Computed values

compound  space group  case  functional  remark  result
zircon-type HfSiO4  -  vacancy on the O sublattice complexed with a vacancy on the Si sublattice, charge -1, spin 1/2, about C1 symmetry, nucleus: Si with 4 O at 1.62 to 1.63 Å, 3.74 Å from the atom with the most spin  PBEsol on HSE06 geometries  this charge is never the stable one  net spin on the atom (in its Voronoi cell) 0.011 electrons
gas-phase ion-pair formation e⁻ + 4-NCC6H4NH2 → C7H4N⁺ (SMILES N#Cc1cc[c]cc1) + NH2⁻ + e⁻  -  parent molecule: 4-aminobenzonitrile  B2GP-PLYP-D3(BJ)//ωB97X-D3(BJ)  not checked against measurements  thermochemical threshold energy at 0 K 12.69 eV
bare Si(100), with buckled dimers (p(2×2)) versus amorphous Si3N4 with 4.3 NH2 and 4.3 NH per nm²  -  initial uptake of (tert-butyl)phosphine with no inhibitor, precursor at 10 Pa  transition-state theory on rev-vdW-DF2//r2SCAN+rVV10 (no better than guessing on published processes)  this method missed its lab check on sticking probabilities; first steps on ideal surfaces, not a film's selectivity; one patch of a glass that a learned potential made; the limits are for a further step that takes 1 s or no time; the slab has a lower form; this approach missed its lab check on selectivity; uptake on bare Si may be too low  lower limit of log10 of the uptake rate on bare Si over that on Si3N4 (400 °C) 11.5; lower limit of log10 of the uptake rate on bare Si over that on Si3N4 (500 °C) 9.6; lower limit of log10 of the uptake rate on bare Si over that on Si3N4 (600 °C) 8.6; upper limit of log10 of the uptake rate on bare Si over that on Si3N4 (400 °C) 18.0; upper limit of log10 of the uptake rate on bare Si over that on Si3N4 (500 °C) 16.4; upper limit of log10 of the uptake rate on bare Si over that on Si3N4 (600 °C) 15.0
an O vacancy holding one H in amorphous InGaZnO4 (cooled at 3 K/ps)  -  charge 0, with H bonded to In at 1.77 Å, and 2.44 Å from the nearest O  DFT (r2SCAN)  a learned potential made the glass  Bader charge of H -0.40 e
gaseous SnCl3(NEt2)  -  name: trichloro(diethylamido)tin  ωB97X-D3(BJ)  -  largest Cl-Sn-N angle 114 degrees
B3 AlAs  -  vanadium replacing Al, neutral, 2 unpaired electrons, 1e20 defects/cm³  HSE06 (partly with r2SCAN force constants) + T-matrix and Boltzmann transport  the same calculation in r2SCAN missed its lab check; leaves out scattering by the defect's spin or reorientation  lattice thermal conductivity at 300 K (free paths limited by boundaries to 20 nm) 8.10 W/(m K); lattice thermal conductivity at 300 K (free paths limited by boundaries to 100 nm) 19.1 W/(m K); lattice thermal conductivity at 300 K (free paths limited by boundaries to 1000 nm) 38.3 W/(m K)
SiCl2SiCl3* dissociation to SiCl3* + SiCl2* on Mo3Si(110)-Si  -  -  RPBE//rev-vdW-DF2  -  activation barrier from the adsorbed reactant 0.50 eV
Ga DB backed by three N atoms near the interface of Si3N4 with the polar faces of Al0.25Ga0.75N  -  0.6 Å into the Al0.25Ga0.75N from interface 1, the metal face, (0001), of Al0.25Ga0.75N against Si3N4, Fermi level at the VBM of Al0.25Ga0.75N, against H2 molecules  DFT (r2SCAN)  one site in one model; the defect moves or rebonds away from this site; not checked against measurements  formation energy from the H-passivated site (charge -1) 3.04 eV
HfO2 (monoclinic, P21/c)  -  clamped to the polar phase's (111) plane at +2% biaxial strain, in its own lowest orientation  HSE06 on r2SCAN+rVV10 geometries  not checked against measurements  energy relative to the polar Pca21 film -2.8 meV per formula unit
β-Ga2O3  C2/m, #12  Nb replacing Ga, octahedral Ga site, charge +2, no free-carrier scattering, 1e20 defects/cm³, axes b < c < a  r2SCAN + T-matrix and Boltzmann transport  this method missed its lab check on dopants that give free carriers; the defect's scattering is probably a little low  lattice thermal conductivity at 300 K (along a) 12.0 W/(m K); lattice thermal conductivity at 300 K (along b) 18.3 W/(m K); lattice thermal conductivity at 300 K (perpendicular to a and b) 15.2 W/(m K)
the reaction Mo(OH)Cl4* → MoOCl4* + H* on Mo(321)  -  -  harmonic transition-state theory on rev-vdW-DF2  this method missed its lab check on barriers  log10 of the forward rate constant in s⁻¹ (200 °C) 6.6; log10 of the forward rate constant in s⁻¹ (300 °C) 7.8; log10 of the forward rate constant in s⁻¹ (400 °C) 8.7; log10 of the backward rate constant in s⁻¹ (300 °C, per site at unit coverages) -2.6
vacuum-separated ZrO2 (001) slab containing 6 cation planes and constructed from the tetragonal structure (space group P42/nmc)  -  indexed on a 3.6 × 3.6 × 5.2 Å cell, with 2 NH3 taken up on each face per 26 Å² cell  r2SCAN+rVV10  the same calculation in HSE06 missed its lab check; it may have no barrier to the lower form; sensitive to the arrangement of H; only metastable; the k-mesh can miss a band edge  ionisation energy (from the bulk band edge, mean of both faces) 4.50 eV
NH3* → NH2* + H* on acac-precovered Ir(111) (1.9 acac/nm²)  -  1.61 nm² cell, acac: acetylacetonate  r2SCAN+rVV10//rev-vdW-DF2  not checked against measurements  reaction energy (each species adsorbed separately) 0.61 eV
CaMgPb  Pnma, #62  r2SCAN structure, axes b < a < c  HSE06 + Boltzmann transport with a constant mean free path  not checked against measurements; its Fermi surface is small, so slight doping could change this greatly  transverse orbital magnetoresistance Δρ/ρ (averaged over three axes, with field times mean free path at 100 T nm) 5.4 %; transverse orbital magnetoresistance Δρ/ρ (averaged over three axes, with field times mean free path at 1000 T nm) 260 %; longitudinal orbital magnetoresistance Δρ/ρ (averaged over three axes, with field times mean free path at 100 T nm) 0.92 %; longitudinal orbital magnetoresistance Δρ/ρ (averaged over three axes, with field times mean free path at 1000 T nm) 15 %
clean W(110)  -  reaction Hf(MeCp)2Me(OMe) → Hf(MeCp)2(OMe)* + Me* (Hf(MeCp)2Me(OMe) = methoxo(methyl)bis(methylcyclopentadienyl)hafnium) at a full inhibitor layer of ethanol (bound by EtOH → C2H5O* + ½ H2; 6.7 per nm²), less one molecule per cell,, 1.48 nm² cell, gas at 10 Pa  transition-state theory on r2SCAN+rVV10  not checked against measurements; an unconfirmed saddle; the reference layer relaxed to a lower form; with estimated vibrations  log10 of the prefactor of the reaction from the adsorbed state in s⁻¹ (250 °C) 9.7; log10 of the rate constant of the reaction from the adsorbed state in s⁻¹ (250 °C) -9.9
one Au atom on a free-standing octahedral (1T) HfS2 monolayer missing one S atom from its upper face  -  -  rev-vdW-DF2 on r2SCAN+rVV10 geometries  not checked against measurements  barrier to pass through the sheet from where it lands (from above) 3.63 eV; barrier to pass through the sheet from where it lands (from below) 0.94 eV
a-Si3N4 with an areal density of 4.3 per nm² for NH2 and 4.3 per nm² for NH  -  reaction N-H* + HfCl4 → N-HfCl3* + HCl at a full inhibitor layer of 1,2,4-triazole (bound by triazole + NH2* → C2H2N3* + NH3; 3.4 per nm²), 1.16 nm² cell  ωB97M-V//r2SCAN+rVV10  not checked against measurements; its edge-sharing tetrahedra may be unusually reactive; one patch of a glass that a learned potential made; the slab has a lower form  transition-state energy (relative to the separated reactants) 0.28 eV; activation barrier (from the adsorbed state) 2.08 eV; shift of the transition-state energy by the inhibitor (inhibited less uninhibited surface, each at its best site) 1.60 eV; reaction energy (from the separated reactants to the adsorbed products) -0.29 eV; reaction energy (from the separated reactants to the separated products) 0.07 eV
4H-SiC  -  O hopping between interstitial positions, path: the lowest for long-range travel within one plane, charge -2  DD-r2SCAN  unreliable, as a carrier is only weakly bound; not checked against measurements  lowest principal value of the saddle's elastic dipole less the ground state's orientation average (positive if it expands the crystal) -5.3 eV; middle principal value of the saddle's elastic dipole less the ground state's orientation average (positive if it expands the crystal) -0.1 eV; highest principal value of the saddle's elastic dipole less the ground state's orientation average (positive if it expands the crystal) 13.2 eV
monoclinic (P21/c) HfO2 with Al on 12.5% of the cation sites and compensating vacancies on 3.12% of the O sites, with the dopants clustered on neighbouring sites  -  stress-free, Hf28Al4O62 cell  r2SCAN+rVV10  -  mean Born effective charge of Al 3.33 e; mean Born effective charge of Hf 5.02 e; mean Born effective charge of O -2.48 e
hydroxyl-covered (0001) face of alpha-Al2O3 with 15.3 bridged OH groups/nm²  -  band of the O-H stretch of OH bonded to two Al (5 modes per cell) at the reacting site after the step O-H* + HfI4 → O-HfI3* + HI, 1.4 nm² cell  r2SCAN+rVV10  such values missed their lab check in r2SCAN+rVV10; the product may have lower forms  harmonic wavenumber (intensity-weighted mean) 3756 cm-1; anharmonic wavenumber (Morse estimate) 3556 cm-1; harmonic wavenumber with D in place of H 2736 cm-1
a-InGaZnO (In:Ga:Zn = 1:3:6)  -  O atom (bonded to 1 In and 3 Zn; 3.98 Å from the defect) at interstitial H (charge -1; as a hydroxyl; nearest metals Zn at 2.4 Å, Ga at 2.4 Å, Zn at 2.6 Å, Ga at 2.9 Å and Zn at 3.2 Å)  DFT (r2SCAN)  not checked against measurements; a learned potential made the glass; it may ionize in a larger cell; metals trap two of the electrons, and in HSE06 such forms are almost never as stable as charge +1; without the cell's charged background, about 0.2 eV higher per unit of positive charge; with the core hole its sign may differ  initial-state O 1s binding-energy shift (relative to its element's mean in the defect-free film) -0.23 eV; initial-state O 1s binding-energy shift (relative to the same atom without the defect) -0.42 eV
aqueous-phase ligand substitution step [Zn(H2O)6]²⁺ + C2H3N ⇄ [Zn(C2H3N)(H2O)5]²⁺ + H2O  -  ligand, in any protonation state: acetonitrile  LC-ωPBE-D3(BJ)/SMD//B3LYP-D4 with no outer waters  the same calculation in ωB97M-V/SMD missed its lab check; the method's mean absolute error on like measurements is 8.8 log units  log10 of the binding constant at 25 °C 0.2
single O adatom on one-layer WSe2  -  -  HSE06+D3(BJ)//r2SCAN+rVV10  not checked against measurements  adsorption energy from the free atom (negative if bound) -2.728 eV
Ta(HBr)(NH)Br(ads) → Ta(NH)Br(ads) + HBr(ads) on ε-TaN(10-11) (N termination)  -  -  optB88-vdW//rev-vdW-DF2  this method puts whole depositions too far uphill  reaction energy (each species adsorbed separately) -0.42 eV